DFT results

According to PBE0, an Al substitutional on In (AlIn) (site 3 of 4) in ordered In₀.₈Ga₀.₂As₀.₄Sb₀.₆ (Cm) (site fraction 1/12) has a computed widest gap near the Fermi level of 0.811 eV and a computed gap between filled and empty levels of 0.811 eV.

At the BLYP level, ordered Zr₀.₅Ti₀.₅N (P4/mmm) shows a computed band gap of 0.00 eV.